First-principles data

gas-phase dissociation SiH(NEt2)2⁻ → Si(NEt2)2 + H⁻ by ωB97M-V//ωB97X-D3(BJ) (remark: not checked against measurements) => E_diss at 0 K 2.20 eV